formula, space group, case, method, result, experiment
AlIn3PAs3, Pm, -, PET-OMAD-S (machine-learned potential), "G_VRH 28.14 GPa; Hill-averaged Young's modulus 72.93 GPa; E_mix (ref. In4PAs3 and Al4PAs3, both Pmm2) 6.058 meV per atom; ν (Hill average) 0.296; Vickers hardness (empirical model) 4.249 GPa; polycrystalline longitudinal sound velocity 4.408 km s⁻¹", -
wurtzite ZnTe, P63mc, "(11-20) surface, 8.6 Å film", r²SCAN, ionization potential 5.6 eV, ZnTe (F-43m): ionisation energy = 5.79 eV
(110) LiMg2Pt surface, Fm-3m, 11.3 Å thick film, DFT-LDA, E_vac − E_F 4.0 eV, -
CdCl2-type CoCl2, R-3m, "freestanding sheet, layer count 2", rev-vdW-DF2, cleavage energy E_cl 0.2 J/m^2, -